DFT results

We ran TASK on r²SCAN geometries on Si3Ge (P-4m2) with V on 2.08% of the Si sites (7.5×10²⁰ cm⁻³) (ordered alloy, periodic array of neutral dopants, site beside 2 Si and 2 Ge, at the undoped r2SCAN lattice, site symmetry mm2, no spin-orbit coupling) (remark: not checked against measurements; another form is close in energy, and other methods may prefer it) and found that its calculated majority-spin in-gap impurity band centroid above the valence band edge is 0.15 eV, its calculated minimum energy E_min of the impurity-derived majority-spin gap states (vs. VBM) is 0.05 eV, its calculated majority-spin in-gap impurity band maximum above the valence band edge is 0.22 eV, its proportion of majority-spin in-gap impurity band states occupied by electrons is 7 %, its V contribution to the majority-spin impurity band in the band gap is 85 % and its projection of the spin-up (majority) in-gap impurity band onto the atoms adjacent to V is 3 %. We ran r2SCAN meta-GGA on Sb-substituted ZnSe (F-43m, 3.12% Sb occupancy on the Se site, 6.9×10²⁰ cm⁻³) (periodic impurity array (q = 0), undoped r2SCAN latt. params., site sym. -43m, w/o SOC) (remark: not checked against measurements; another form is close in energy, and other methods may prefer it; its carriers are neither clearly free nor bound; the valence band edge is ill-defined) and found that its calculated majority-spin in-gap impurity band centroid above the valence band edge is 0.18 eV, its calculated minimum energy E_min of the impurity-derived majority-spin gap states (vs. VBM) is 0.06 eV, its calculated majority-spin in-gap impurity band maximum above the valence band edge is 0.30 eV, its proportion of majority-spin in-gap impurity band states occupied by electrons is 99 %, its Sb contribution to the majority-spin impurity band in the band gap is 31 % and its projection of the spin-up (majority) in-gap impurity band onto the atoms adjacent to Sb is 14 %. When 2H-MoSe₂ (P63/mmc) with a substitutional Cl_Se density of 6.7×10²⁰ cm⁻³ (2.08% of the Se sublattice) (3D bulk layered phase, charge-neutral ordered dopants, undoped r2SCAN+rVV10 cell, 3m dopant site, no spin-orbit) is calculated with LAK on r²SCAN+rVV10 geometries (remark: not checked against measurements; another form is close in energy, and other methods may prefer it; its carriers are neither clearly free nor bound), the calculated majority-spin in-gap impurity band centroid above the valence band edge is 1.03 eV, the calculated minimum energy E_min of the impurity-derived majority-spin gap states (vs. VBM) is 0.86 eV, the calculated majority-spin in-gap impurity band maximum above the valence band edge is 1.11 eV, the proportion of majority-spin in-gap impurity band states occupied by electrons is 53 %, the Cl contribution to the majority-spin impurity band in the band gap is 5 % and the projection of the spin-up (majority) in-gap impurity band onto the atoms adjacent to Cl is 60 %. When α-Ga2O3 (R-3c) with Mo on 3.12% of the Ga sites (1.3×10²¹ cm⁻³) (periodic array of neutral dopants, at the undoped r2SCAN lattice, no spin-orbit coupling) is calculated with r2SCAN meta-GGA (remark: not checked against measurements), the calculated majority-spin in-gap impurity band centroid above the valence band edge is 2.80 eV, the calculated minimum energy E_min of the impurity-derived majority-spin gap states (vs. VBM) is 2.75 eV, the calculated majority-spin in-gap impurity band maximum above the valence band edge is 2.88 eV, the proportion of majority-spin in-gap impurity band states occupied by electrons is 100 %, the Mo contribution to the majority-spin impurity band in the band gap is 79 % and the projection of the spin-up (majority) in-gap impurity band onto the atoms adjacent to Mo is 13 %.